PBE+U run on MnZnOS (P3m1, #156), -1.5% axial strain in the [0001] direction finished: total magnetic moment per atom = 1.25 μB/atom